Computed values

crystal, symmetry, case, theory, remark, E_vac − E_CBM [eV], lab value
ZnSiS3, Cc, "(010) face, film thickness 22.2 Å", DFT (PBEsol), -, 4.30, -
zinc-blende CuCl, F-43m, "(110) surface, 9.4 Å film", DFT (PBE), -, 4.07, -
BeZn2S3, P3m1, "(11-20) face, film thickness 7.3 Å", LAK, -, 2.80, -
WSSe, Pm, "sheet, 4 layers", r2SCAN+D3(BJ)-ATM, doubtful, 3.83, -
wurtzite Si0.5Ge0.5, P6_3mc, "(10-10) face, H-passivated thin film, t = 13.5 Å", HSE06@PBE, -, 3.31, -
ordered Sn0.5Ge0.5Se0.5Te0.5, P4mm, "(110) face, film thickness 8.9 Å", TPSS, -, 3.86, -
ordered K0.6Na0.4Cl, Immm, "(010) face, film thickness 9.1 Å", DFT-LDA, -, 1.74, -
AlNbO4, Cmmm, "(010) face, film thickness 9.9 Å", DFT (PBE), -, 5.60, -
α-PbF2, Pnma, "(010) surface, 7.8 Å film", DFT (PBE), -, 2.33, -
tetradymite-type Sb2SeTe2, R-3m, "sheet, 1 layer", rSCAN, -, 4.19, -
SrCaPBr, P4/mmm, "(110) face, film thickness 12.3 Å", DFT (PBE), -, 2.58, -
chalcopyrite ZnSnP2, -, "(110) face, film thickness 7.9 Å", HSE06@PBE, -, 4.28, "ZnSnP2 (chalcopyrite, I-42d): electron affinity = 4.25 eV"
Al2NP, P3m1, "(11-20) face, film thickness 10.5 Å", revPBE+D3(BJ), -, 4.01, -
β-Y2Si2O7, -, "(110) face, film thickness 10.8 Å", r2SCAN meta-GGA, -, 1.66, -
Ga3AlAs4, R3m, "(11-20) surface, 8.0 Å film", DFT-LDA, -, 4.15, -
Ge2N2O, Cc, "(010) face, film thickness 5.4 Å", DFT (PBEsol), -, 4.33, -
SnGe2SSe2, P3m1, "(11-20) face, film thickness 7.9 Å", WC, -, 4.02, -
ordered MgSbSe0.5S2.5, -, sheet, PBE+D3, doubtful, 4.96, -
PbO, P4/nmm, "sheet, 4-layer slab", DFT-LDA, -, 2.99, -
diamond-cubic Ge, Fd-3m, "(110) surface, 6.1 Å film, hydrogen-capped", DFT (PBE), -, 3.56, -
TiSiC2, R3m, "(11-20) face, film thickness 8.0 Å", HSE03, -, 3.31, -
Cd2HgSTe2, Imm2, "(010) face, film thickness 8.9 Å", DFT (PBEsol), -, 4.46, -
In3AlGaN2As3, Cm, "(010) surface, 7.8 Å film", HSE03, -, 4.14, -
AlNbN2Br2, Pm, "sheet, 2-layer slab", DFT-LDA, doubtful, 4.86, -